* Mo1 Ni2 Ru1 (Pmm2): MACE-MPA-0 (machine-learned potential) lowest q = 0 optical phonon frequency ν_opt (minus sign if imaginary) 85.30 cm⁻¹
* RaP2O6 (P-31m): DFT (PBEsol) lowest q = 0 optical phonon frequency ν_opt (minus sign if imaginary) 89.42 cm⁻¹, mean high-frequency relative permittivity 3.335, directionally averaged long-wavelength refractive index 1.826, birefringence (ne − no) 0.007
* CuAl2-type iron digermanide, P = 9 GPa: r2SCAN meta-GGA lowest q = 0 optical phonon frequency ν_opt (minus sign if imaginary) 150.6 cm⁻¹
* SiO2 (silica) (C222_1): r2SCAN meta-GGA lowest q = 0 optical phonon frequency ν_opt (minus sign if imaginary) 51.20 cm⁻¹, mean high-frequency relative permittivity 2.151, directionally averaged long-wavelength refractive index 1.467 [measured: SiO2 (quartz, P3121): refractive index = 1.553 (at 589.3 nm, 293 K); SiO2 (α-quartz, P3121): electronic permittivity = 2.4]